formula & symmetry & system & functional & remark & result \\
\hline
Cd$_2$Zn$_6$S$_7$Se & P3m1 & biaxial ε$_∥$ = -1.6%, (0001) plane & PET-OMAD-S (machine-learned potential) & - & strain energy per atom 4.360 meV atom⁻¹; average of the two in-plane principal stresses (tension taken as positive) -2.136 GPa \\
Li$_4$AlGa$_3$O$_8$ & P1 & biaxial ε$_∥$ = +2.4%, (001) plane & DFT-PBEsol & - & strain energy per atom 5.941 meV atom⁻¹; average of the two in-plane principal stresses (tension taken as positive) 4.035 GPa \\
Si$_3$C$_2$ & Cm & uniaxially strained by +1.6% along [010] & MEAM (force field) & doubtful: it relaxed to a cell whose proportions differ from the given one's by over 8% & strain energy per atom 4.874 meV atom⁻¹; stress along the uniaxial loading direction (positive for tension) 7.883 GPa \\
WMoO$_6$ & P4mm & biaxial ε$_∥$ = +1%, (001) plane & DFT-PBEsol & - & strain energy per atom 3.565 meV atom⁻¹; average of the two in-plane principal stresses (tension taken as positive) 4.345 GPa \\
GaAlP$_2$ & P3m1 & uniaxially strained by -0.75% along [11$\bar{2}$0] & PET-OMat-S (machine-learned potential) & - & strain energy per atom 0.463 meV atom⁻¹; stress along the uniaxial loading direction (positive for tension) -0.957 GPa \\
Sn$_5$Ge$_7$ & P3 & strained +3.6% in shear between [0001] and [11$\bar{2}$0] & PET-OMat-S (machine-learned potential) & - & strain energy per atom 2.931 meV atom⁻¹; shearing stress (τ) 0.919 GPa \\
Cs$_2$LiInCl$_6$ & P4/mmm & uniaxially strained by +2.4% along [110] & PET-MAD-S 1.6+D3(BJ) (machine-learned potential) & - & strain energy per atom 2.045 meV atom⁻¹; stress along the uniaxial loading direction (positive for tension) 0.968 GPa \\
PdPtSi$_2$ & P2$_1$/m & uniaxially strained by -1.5% along [010] & PET-OMat-S (machine-learned potential) & - & strain energy per atom 1.274 meV atom⁻¹; stress along the uniaxial loading direction (positive for tension) -1.716 GPa \\
zinc-blende BP & F$\bar{4}$3m & uniaxially strained by -1% along [111] & PBE+D3(BJ) & - & strain energy per atom 1.578 meV atom⁻¹; stress along the uniaxial loading direction (positive for tension) -4.329 GPa \\
Hf$_5$C$_4$N & R$\bar{3}$m & biaxial ε$_∥$ = +2.4%, (0001) plane & MACE-MPA-0 (machine-learned potential) & - & strain energy per atom 25.82 meV atom⁻¹; average of the two in-plane principal stresses (tension taken as positive) 13.14 GPa \\
Li$_2$NbBiO$_6$ & R3 & +2% strain along the [0001] axis, no transverse cell relaxation & MACE-MPA-0 (machine-learned potential) & - & strain energy per atom 1.837 meV atom⁻¹; stress along the uniaxial loading direction (positive for tension) 2.322 GPa \\
InGa$_4$Sb$_5$ & R3m & -1.5% strain along the [0001] axis, no transverse cell relaxation & PET-OMat-S (machine-learned potential) & - & strain energy per atom 1.930 meV atom⁻¹; stress along the uniaxial loading direction (positive for tension) -1.329 GPa \\
zinc-blende CdS & F$\bar{4}$3m & biaxial ε$_∥$ = +0.75%, (111) plane & Stillinger-Weber (force field) & - & strain energy per atom 1.192 meV atom⁻¹; average of the two in-plane principal stresses (tension taken as positive) 1.015 GPa \\
TiCuAl$_4$ & Amm2 & biaxial ε$_∥$ = +1%, (001) plane & EAM (force field) & - & strain energy per atom 0.921 meV atom⁻¹; average of the two in-plane principal stresses (tension taken as positive) 0.882 GPa \\
CdZrCSe & P3m1 & uniaxially strained by -1% along [0001] & PBE+D2 & - & strain energy per atom 0.541 meV atom⁻¹; stress along the uniaxial loading direction (positive for tension) -0.756 GPa \\
YScN2 & P4/mmm & -1% uniaxial strain along [110] & SevenNet-0 (machine-learned potential) & - & strain energy per atom 1.074 meV atom⁻¹; stress along the uniaxial loading direction (positive for tension) -2.620 GPa \\